Simulation summary

formula  space group  method  formation energy [eV atom⁻¹]
Y8Ag2Ga  C2/m  DFT-r2SCAN  -0.3